compound, system, functional, remark, result
amorphous InGaZnO4 cooled from the melt at 3 K/ps, "O atom (bonded to 1 Ga and 2 Zn at 1.86 to 1.98 Å), melt-quench model no. 7, without defects", HSE06 on r2SCAN geometries, such values missed their lab check; a learned potential made the glass, electric quadrupole coupling constant C_Q of the O-17 nucleus 4.66 MHz
a-SiO2 with an OH site density of 4.1 sites/nm², "reaction Ru(acac)2(CO)2 → Ru(acac)2(CO)* + CO (Ru(acac)2(CO)2 = bis(acetylacetonato)dicarbonylruthenium) at a full inhibitor layer of (dimethylamino)trimethylsilane (bound by SiMe3(NMe2) + H* → SiC3H9* + C2H7N; 2.8 per nm²), 1.45 nm² supercell", HSE06-D3(BJ)//r2SCAN+rVV10, not checked against measurements; one patch of a glass that a learned potential made; the separated products may be too high; the slab has a lower form, "reaction energy to the fully separated products, referenced to the separated reactants 2.18 eV"